Computed values

1. Li$_2$MgSnTe$_4$ (I$\bar{4}$, no. 82): DFT-LDA E$_{form}$ -0.61 eV per atom
2. Tl2Ga2S3Se (R3m): r²SCANh calculated minimum direct band gap 0.802 eV
3. Pb$_2$TaNbO$_7$ (Amm2, no. 38): r2SCAN meta-GGA crystal density 8.591 g cm⁻³, mean distance to the closest neighbouring atom 2.050 Å, unit-cell edge length a 5.764 Å, unit-cell parameter b 3.991 Å, length of lattice vector c 26.89 Å, average distance from the Pb site to its first coordination shell 2.710 Å
4. Rb$_2$TlAuH$_6$ (Fm$\bar{3}$m, no. 225): WC bulk elastic modulus 26 GPa
5. isoferroplatinum (FePt$_3$), -1.6% biaxial strain in the (001) plane: SCAN+rVV10 (remark: not the ground state) magnetic moment per atom 1.12 Bohr magnetons per atom; vs measured: unstrained FePt3 (disordered fcc, Fm-3m): saturation moment per atom = 1 μB (disordered by cold working, low temperature)
6. MgGa2O4 (R3m): SCAN+rVV10 (remark: doubtful: it includes the strain energy of another functional's geometry) E$_{form}$ -2.44 eV per atom
7. AlAgF$_6$ (R$\bar{3}$, no. 148), on the lattice of RhAgF6: r2SCAN meta-GGA mean distance to the closest neighbouring atom 1.863 Å, average nearest-neighbor distance at the 6-coordinate Al site 1.827 Å
8. C$_{20}$H$_{20}$F$_6$O$_4$PS$_{12}$ (P$\bar{1}$, no. 2), -0.75% uniaxial strain along [010]: r²SCAN+D3(BJ) maximum first-shell H–neighbour separation r$_{max}$ 1.096 Å
9. oxygen (P4$_2$/mnm, no. 136), at 4.5 GPa: rVV10 (remark: doubtful: two programs disagree under rVV10) atomic volume 12.7 Å³ per atom
10. Ca$_2$NiCd$_3$Ga$_4$ (P$\bar{4}$m2, no. 115): OFR2 (remark: doubtful: it includes the strain energy of another functional's geometry) E$_{form}$ -0.24 eV per atom
11. BaSr$_2$Ti$_3$O$_9$ (P$\bar{3}$m1, no. 164): DFT (PBEsol) (remark: doubtful) harmonic average of the effective mass of holes over crystal directions 1.125 m_0
12. KAgH3 (I4/mmm): vdW-DF2 E$_{form}$ -0.13 eV per atom
13. Ca$_2$CdPBi (Cmc2$_1$, no. 36): r²SCANh calculated E$_{gap}$ 1.00 eV
14. ordered Mg$_{0.5}$Hg$_{0.5}$GeP$_2$ (I$\bar{4}$, no. 82), +1.2% uniaxial strain along [001]: WC harmonic average of the effective mass of holes over crystal directions 0.258 m_0
15. Hf$_4$AlC$_3$ (P6$_3$/mmc, no. 194), +0.5% biaxial strain in the (11-20) plane: DFT (PBEsol) D(E) averaged from about 0.4 eV below to about 0.4 eV above E$_F$ 0.227 states/eV per atom, E$_{strain}$ 0.712 meV per atom, mean in-plane stress σ$_∥$ (positive = tensile) 1.957 GPa
16. RuFe2ZnC (P4/mmm), at 5 GPa: MACE-MPA-0 (machine-learned potential) atomic volume 11.4 Å³ per atom
17. Sc9In3N2 (P-3m1): PET-MAD-S 1.6 (machine-learned potential) elastic stiffness coefficient c$_{44}$ 47.68 GPa, ν$_{VRH}$ 0.227, longitudinal sound speed in the polycrystalline material 5.676 km/s, isotropic aggregate V$_S$ 3.373 km/s, Debye temperature from elastic constants 414.9 K
18. C$_{46}$H$_{26}$Br$_6$N$_8$O$_{12}$ (P$\bar{1}$, no. 2), at 3 GPa: rVV10 maximum first-shell N–neighbour separation r$_{max}$ 1.353 Å, volume change -12.62 %
19. LiYbSe$_2$ (R$\bar{3}$m, no. 166), on the lattice of LiYbS2: BEEF-vdW CBM effective mass 0.36 m_0
20. MnCo$_2$Se$_4$ (C2/m, no. 12): optB88-vdW calculated E$_{gap}$ 0.00 eV
21. C16H16N2Se4 (P-1), on the lattice of C16H16N2S4: HSE06+D3(BJ) calculated E$_{gap}$ 2.08 eV
22. AuInGeSe$_4$ (I$\bar{4}$, no. 82): HSE06 hybrid DFT crystal density 6.296 g cm⁻³, mean distance to the closest neighbouring atom 2.448 Å, unit-cell edge length a 5.752 Å, length of lattice vector c 11.16 Å, average nearest-neighbor distance at the 4-coordinate Au site 2.626 Å
23. Ti4CdAg (Pmmn): HSE06 hybrid DFT bulk elastic modulus 101 GPa
24. UFeAs$_2$ (P4/nmm, no. 129), +1% uniaxial strain along [100]: MS-B86bl magnetic moment per atom 0.16 Bohr magnetons per atom